Simulation summary

Compound & Symmetry & System & Method & Result \\
\hline
IrAsTe & P2$_1$3 & Ir$_\text{Te}^{×}$, supercell size: 48 atoms & r2SCAN meta-GGA & M$_{tot}$ per cell 1 μB; largest local spin magnetic moment μ$_{spin}$ 0.441 μB \\
NiTaGe(010) surface & Pnma & thickness t = 7.5 Å & r2SCAN+rVV10 & work function 4.8 eV \\
Zn$_2$RuSc$_2$(101) surface & I4/mmm & thickness t = 6.3 Å & DFT (PBEsol) & work function 3.3 eV \\
ZnTlLiSe$_2$ & C2/m & Tl$_\text{Zn}^{×}$, relative to the pure elements, supercell of 30 atoms & MACE-MPA-0 (machine-learned potential) & formation energy 1.2 eV \\